{"formula": "the reaction SiHF* → SiH* + F* on Mo(111)", "xc": "harmonic transition-state theory on r²SCAN+rVV10//rev-vdW-DF2", "remark": "the same calculation in rev-vdW-DF2 missed its lab check on barriers", "log10 of the forward rate constant in s⁻¹ (200 °C)": 10.3, "log10 of the forward rate constant in s⁻¹ (300 °C)": 10.7, "log10 of the forward rate constant in s⁻¹ (400 °C)": 11.1, "log10 of the backward rate constant in s⁻¹ (300 °C, per site at unit coverages)": 7.4}
{"formula": "CH3CH(CH3)OH* → CH3C(CH3)OH* + H* on Ir(111)", "xc": "harmonic transition-state theory on rev-vdW-DF2", "remark": "this method missed its lab check on barriers", "log10 of the forward rate constant in s⁻¹ (200 °C)": 6.6, "log10 of the forward rate constant in s⁻¹ (300 °C)": 7.8, "log10 of the forward rate constant in s⁻¹ (400 °C)": 8.7, "log10 of the backward rate constant in s⁻¹ (300 °C, per site at unit coverages)": 6.2, "log10 of the reaction probability per collision from the gas (300 °C)": -1.8}
{"formula": "elementary step *HCl → *Cl + *H on the Al-terminated (110) surface of Al3Ti", "xc": "harmonic transition-state theory on rev-vdW-DF2", "remark": "this method missed its lab check on barriers", "log10 of the forward rate constant in s⁻¹ (200 °C)": 11.0, "log10 of the forward rate constant in s⁻¹ (300 °C)": 11.2, "log10 of the forward rate constant in s⁻¹ (400 °C)": 11.3, "log10 of the backward rate constant in s⁻¹ (300 °C, per site at unit coverages)": 1.1, "log10 of the reaction probability per collision from the gas (300 °C)": -0.6}
{"formula": "the reaction Ru(CH2CHCHCH2)(CO)2* → Ru(CH2CHCHCH2)(CO)* + CO* on Ru(0001)", "xc": "harmonic transition-state theory on RPBE//rev-vdW-DF2", "log10 of the forward rate constant in s⁻¹ (200 °C)": 10.4, "log10 of the forward rate constant in s⁻¹ (300 °C)": 10.9, "log10 of the forward rate constant in s⁻¹ (400 °C)": 11.2, "log10 of the backward rate constant in s⁻¹ (300 °C, per site at unit coverages)": 7.4}
{"formula": "loss of one Cl atom from adsorbed AlBrCl2 to the surface, forming AlBrCl* and Cl*, on Al-terminated Al3Ta(110)", "xc": "harmonic transition-state theory on optB88-vdW//rev-vdW-DF2", "remark": "the same calculation in rev-vdW-DF2 missed its lab check on barriers", "log10 of the forward rate constant in s⁻¹ (200 °C)": 7.8, "log10 of the forward rate constant in s⁻¹ (300 °C)": 8.7, "log10 of the forward rate constant in s⁻¹ (400 °C)": 9.4, "log10 of the backward rate constant in s⁻¹ (300 °C, per site at unit coverages)": 12.2, "log10 of the reaction probability per collision from the gas (300 °C)": 0.0}
{"formula": "MoO(NH2)Cl4* dissociation to MoO(NH)Cl4* and H* on the Mo/N termination of β-Mo2N(001)", "xc": "harmonic transition-state theory on r²SCAN+rVV10//rev-vdW-DF2", "remark": "the same calculation in rev-vdW-DF2 missed its lab check on barriers; may include the slab's own magnetism", "log10 of the forward rate constant in s⁻¹ (200 °C)": -1.0, "log10 of the forward rate constant in s⁻¹ (300 °C)": 1.5, "log10 of the forward rate constant in s⁻¹ (400 °C)": 3.2}
{"formula": "CHOH* → CH* + OH* on Al-terminated RuAl(100)", "xc": "harmonic transition-state theory on optB88-vdW//rev-vdW-DF2", "remark": "the same calculation in rev-vdW-DF2 missed its lab check on barriers", "log10 of the forward rate constant in s⁻¹ (200 °C)": 13.0, "log10 of the forward rate constant in s⁻¹ (300 °C)": 13.1, "log10 of the forward rate constant in s⁻¹ (400 °C)": 13.1, "log10 of the backward rate constant in s⁻¹ (300 °C, per site at unit coverages)": -0.8}
{"formula": "CNH2* → CNH* + H* on Rh(111)", "xc": "harmonic transition-state theory on optB88-vdW//rev-vdW-DF2", "remark": "the same calculation in rev-vdW-DF2 missed its lab check on barriers", "log10 of the forward rate constant in s⁻¹ (200 °C)": -0.9, "log10 of the forward rate constant in s⁻¹ (300 °C)": 1.4, "log10 of the forward rate constant in s⁻¹ (400 °C)": 3.0, "log10 of the backward rate constant in s⁻¹ (300 °C, per site at unit coverages)": 3.2}
{"formula": "the reaction Rh(CH2CCH2)(CO)2* → Rh(CO)2* + CH2CCH2* on Si-terminated MnP-type RhSi(011) (axes b < a < c)", "xc": "harmonic transition-state theory on rev-vdW-DF2", "remark": "this method missed its lab check on barriers", "log10 of the forward rate constant in s⁻¹ (200 °C)": 3.6, "log10 of the forward rate constant in s⁻¹ (300 °C)": 5.4, "log10 of the forward rate constant in s⁻¹ (400 °C)": 6.6, "log10 of the backward rate constant in s⁻¹ (300 °C, per site at unit coverages)": 5.2}
{"formula": "the reaction SiHF3* → SiF3* + H* on Si-terminated C49-TiSi2(021) (axes a < c < b)", "xc": "harmonic transition-state theory on r²SCAN+rVV10//rev-vdW-DF2", "remark": "the same calculation in rev-vdW-DF2 missed its lab check on barriers; the saddle is mainly another motion than the bond's breaking", "log10 of the forward rate constant in s⁻¹ (200 °C)": 9.7, "log10 of the forward rate constant in s⁻¹ (300 °C)": 10.0, "log10 of the forward rate constant in s⁻¹ (400 °C)": 10.2, "log10 of the backward rate constant in s⁻¹ (300 °C, per site at unit coverages)": 2.3, "log10 of the reaction probability per collision from the gas (300 °C)": -3.4}
{"formula": "Ta(CH3)3* → Ta(CH3)2* + CH3* on Si-terminated TaSi2(10-12)", "xc": "harmonic transition-state theory on RPBE//rev-vdW-DF2", "remark": "the surface itself rearranges", "log10 of the forward rate constant in s⁻¹ (200 °C)": 10.0, "log10 of the forward rate constant in s⁻¹ (300 °C)": 10.7, "log10 of the forward rate constant in s⁻¹ (400 °C)": 11.2}
{"formula": "dissociation of adsorbed COOH into adsorbed CO2 and H on the Co/Si-terminated CoSi(100) surface", "xc": "harmonic transition-state theory on r²SCAN+rVV10//rev-vdW-DF2", "remark": "the same calculation in rev-vdW-DF2 missed its lab check on barriers; the slab's lower magnetic state isn't used", "log10 of the forward rate constant in s⁻¹ (200 °C)": 1.4, "log10 of the forward rate constant in s⁻¹ (300 °C)": 3.4, "log10 of the forward rate constant in s⁻¹ (400 °C)": 4.9, "log10 of the backward rate constant in s⁻¹ (300 °C, per site at unit coverages)": 4.3}
{"formula": "reaction SiClI3* → SiI3* + Cl* on Si-terminated ZrSi2(021) (axes c < a < b)", "xc": "harmonic transition-state theory on RPBE//rev-vdW-DF2", "remark": "the path may rise further; only an estimate, as no saddle converged; the reactant is unbound in this method, so this means little", "log10 of the forward rate constant in s⁻¹ (200 °C)": 13.0, "log10 of the forward rate constant in s⁻¹ (300 °C)": 13.1, "log10 of the forward rate constant in s⁻¹ (400 °C)": 13.1}
{"formula": "reaction AlH(N(CH3)2)2* → Al(N(CH3)2)2* + H* on Al-terminated γ-TiAl(110)", "xc": "harmonic transition-state theory on rev-vdW-DF2", "remark": "this method missed its lab check on barriers", "log10 of the forward rate constant in s⁻¹ (200 °C)": 12.0, "log10 of the forward rate constant in s⁻¹ (300 °C)": 12.4, "log10 of the forward rate constant in s⁻¹ (400 °C)": 12.6, "log10 of the backward rate constant in s⁻¹ (300 °C, per site at unit coverages)": 8.6, "log10 of the reaction probability per collision from the gas (300 °C)": 0.0}
{"formula": "the reaction SiHCl3* → SiHCl2* + Cl* on Mo/Si-terminated tetragonal MoSi2(110)", "xc": "harmonic transition-state theory on rev-vdW-DF2", "remark": "this method missed its lab check on barriers", "log10 of the forward rate constant in s⁻¹ (200 °C)": 10.8, "log10 of the forward rate constant in s⁻¹ (300 °C)": 11.1, "log10 of the forward rate constant in s⁻¹ (400 °C)": 11.4, "log10 of the backward rate constant in s⁻¹ (300 °C, per site at unit coverages)": 8.8, "log10 of the reaction probability per collision from the gas (300 °C)": 0.0}
{"formula": "loss of one I atom from adsorbed SiI2CH3 to the surface, forming SiICH3* and I*, on Si-terminated Mo3Si(110)", "xc": "harmonic transition-state theory on optB88-vdW//rev-vdW-DF2", "remark": "the same calculation in rev-vdW-DF2 missed its lab check on barriers", "log10 of the forward rate constant in s⁻¹ (200 °C)": 11.0, "log10 of the forward rate constant in s⁻¹ (300 °C)": 11.4, "log10 of the forward rate constant in s⁻¹ (400 °C)": 11.6, "log10 of the backward rate constant in s⁻¹ (300 °C, per site at unit coverages)": 11.4}
{"formula": "formation of cyclo[CCH(O)CHCCHCH]* and H* from cyclo[CCHCH(O)CHCHCH]* on the W(110) facet", "xc": "harmonic transition-state theory on rev-vdW-DF2", "remark": "this method missed its lab check on barriers", "log10 of the forward rate constant in s⁻¹ (200 °C)": 3.0, "log10 of the forward rate constant in s⁻¹ (300 °C)": 4.7, "log10 of the forward rate constant in s⁻¹ (400 °C)": 6.0, "log10 of the backward rate constant in s⁻¹ (300 °C, per site at unit coverages)": 5.2}
{"formula": "reaction Cu(P(CH3)3)(acac)* + O* → Cu(CH3C(O)CHC(CH2)O)(P(CH3)3)* + OH* on Cu(111)", "case": "acac: acetylacetonate", "xc": "harmonic transition-state theory on rev-vdW-DF2", "remark": "this method missed its lab check on barriers", "log10 of the forward rate constant in s⁻¹ (200 °C, per site at unit coverages)": 8.8, "log10 of the forward rate constant in s⁻¹ (300 °C, per site at unit coverages)": 9.3, "log10 of the forward rate constant in s⁻¹ (400 °C, per site at unit coverages)": 9.7, "log10 of the backward rate constant in s⁻¹ (300 °C, per site at unit coverages)": 7.6}
{"formula": "reaction Al(CH3)3Cl* + CoCl* → Al(CH3)2Cl* + Co(CH3)Cl* on the Al/Co-terminated CoAl(110) surface", "xc": "harmonic transition-state theory on RPBE//rev-vdW-DF2", "remark": "the program warned about an electronic state; the path may rise further; only an estimate, as no saddle converged", "log10 of the forward rate constant in s⁻¹ (200 °C, per site at unit coverages)": 0.8, "log10 of the forward rate constant in s⁻¹ (300 °C, per site at unit coverages)": 2.7, "log10 of the forward rate constant in s⁻¹ (400 °C, per site at unit coverages)": 4.1, "log10 of the backward rate constant in s⁻¹ (300 °C, per site at unit coverages)": 4.0}
{"formula": "dissociation of adsorbed cyclo[CH(SiI3)CHCHCHCH] into adsorbed Cp and adsorbed SiI3 on Ru/Si-terminated CsCl-type RuSi(110)", "xc": "harmonic transition-state theory on RPBE//rev-vdW-DF2", "log10 of the forward rate constant in s⁻¹ (200 °C)": -0.1, "log10 of the forward rate constant in s⁻¹ (300 °C)": 2.4, "log10 of the forward rate constant in s⁻¹ (400 °C)": 4.1, "log10 of the backward rate constant in s⁻¹ (300 °C, per site at unit coverages)": -5.9, "log10 of the reaction probability per collision from the gas (300 °C)": -18.5}
{"formula": "reaction Ta(NH2)Cp(CO)* → TaCp(CO)* + NH2* on N-terminated ε-TaN(10-11)", "xc": "harmonic transition-state theory on RPBE//rev-vdW-DF2", "log10 of the forward rate constant in s⁻¹ (200 °C)": 6.3, "log10 of the forward rate constant in s⁻¹ (300 °C)": 7.6, "log10 of the forward rate constant in s⁻¹ (400 °C)": 8.5, "log10 of the backward rate constant in s⁻¹ (300 °C, per site at unit coverages)": 1.4}
{"formula": "surface reaction AlH3(ads) + CuI(ads) → AlH3I(ads) + Cu(ads) on Al-terminated θ-CuAl2(001)", "xc": "harmonic transition-state theory on rev-vdW-DF2", "remark": "this method missed its lab check on barriers", "log10 of the forward rate constant in s⁻¹ (200 °C, per site at unit coverages)": 6.4, "log10 of the forward rate constant in s⁻¹ (300 °C, per site at unit coverages)": 7.6, "log10 of the forward rate constant in s⁻¹ (400 °C, per site at unit coverages)": 8.4}
{"formula": "dissociation of adsorbed Ti(NH2)Cl2 into adsorbed Ti(NH)Cl2 and H on the N/Ti-terminated TiN(100) surface", "xc": "harmonic transition-state theory on RPBE//rev-vdW-DF2", "log10 of the forward rate constant in s⁻¹ (200 °C)": 3.4, "log10 of the forward rate constant in s⁻¹ (300 °C)": 5.0, "log10 of the forward rate constant in s⁻¹ (400 °C)": 6.1, "log10 of the backward rate constant in s⁻¹ (300 °C, per site at unit coverages)": 6.4}
{"formula": "elementary step SiFI2* → SiFI* + I* on the Ni-terminated (100) surface of δ-Ni2Si (axes b < a < c)", "xc": "harmonic transition-state theory on RPBE//rev-vdW-DF2", "remark": "no saddle, as the path falls straight to the products", "log10 of the forward rate constant in s⁻¹ (200 °C)": 11.0, "log10 of the forward rate constant in s⁻¹ (300 °C)": 11.2, "log10 of the forward rate constant in s⁻¹ (400 °C)": 11.4}
{"formula": "reaction NiCp2* + O* → Ni(cyclo[CCHCHCHCH])(Cp)* + OH* on Ni(111)", "xc": "harmonic transition-state theory on r²SCAN+rVV10//rev-vdW-DF2", "remark": "the same calculation in rev-vdW-DF2 missed its lab check on barriers", "log10 of the forward rate constant in s⁻¹ (200 °C, per site at unit coverages)": 2.8, "log10 of the forward rate constant in s⁻¹ (300 °C, per site at unit coverages)": 4.5, "log10 of the forward rate constant in s⁻¹ (400 °C, per site at unit coverages)": 5.7, "log10 of the backward rate constant in s⁻¹ (300 °C, per site at unit coverages)": -11.6}
{"formula": "dissociation step *H2 → 2 *H on the (110) facet of NiAl terminated by both Al and Ni", "xc": "harmonic transition-state theory on optB88-vdW//rev-vdW-DF2", "remark": "the same calculation in rev-vdW-DF2 missed its lab check on barriers; DFT didn't follow the whole path", "log10 of the forward rate constant in s⁻¹ (200 °C)": 7.5, "log10 of the forward rate constant in s⁻¹ (300 °C)": 8.0, "log10 of the forward rate constant in s⁻¹ (400 °C)": 8.3, "log10 of the backward rate constant in s⁻¹ (300 °C, per site at unit coverages)": 7.0, "log10 of the reaction probability per collision from the gas (300 °C)": -3.6}
{"formula": "reaction cyclo[CH(SiCl3)CHCHCHCH]* → cyclo[CH(SiCl2)CHCHCHCH]* + Cl* on Si-terminated NiSi2(111)", "xc": "harmonic transition-state theory on RPBE//rev-vdW-DF2", "log10 of the forward rate constant in s⁻¹ (200 °C)": -5.1, "log10 of the forward rate constant in s⁻¹ (300 °C)": -2.0, "log10 of the forward rate constant in s⁻¹ (400 °C)": 0.2, "log10 of the backward rate constant in s⁻¹ (300 °C, per site at unit coverages)": -6.1, "log10 of the reaction probability per collision from the gas (300 °C)": -20.0}
{"formula": "scission of SiCl2I* into SiCl2* and I* on the (011) face of IrSi terminated by Si (axes b < a < c)", "xc": "harmonic transition-state theory on RPBE//rev-vdW-DF2", "log10 of the forward rate constant in s⁻¹ (200 °C)": 10.9, "log10 of the forward rate constant in s⁻¹ (300 °C)": 11.2, "log10 of the forward rate constant in s⁻¹ (400 °C)": 11.4, "log10 of the backward rate constant in s⁻¹ (300 °C, per site at unit coverages)": 4.6}